Simulation summary

Hf3Co3Ge2Si (P-6, #174) by PBEsol -> heat of formation -0.75 eV/atom
KAgAlF5 (Pmmm) by PET-MAD-S 1.6 (machine-learned potential) -> heat of formation -3.01 eV/atom
MnVN2 (R-3m, #166) by PBE -> heat of formation -0.58 eV/atom
ScIn3O6 (R3, #146) by MS2 (remark: doubtful: it includes the strain energy of another functional's geometry) -> heat of formation -2.13 eV/atom
In2GaAl9N12 (P31m) by PBEsol -> heat of formation -1.14 eV/atom
CdPbO2 (P4mm, #99) by LDA (remark: doubtful: it includes the strain energy of another functional's geometry) -> heat of formation -1.11 eV/atom
PdPt5Ge3 (Amm2, #38) by PBE (remark: doubtful: it includes the strain energy of another functional's geometry) -> heat of formation -0.33 eV/atom
Ga4LuIn3O12 (R3, #146) by r2SCAN (remark: doubtful: it includes the strain energy of another functional's geometry) -> heat of formation -2.08 eV/atom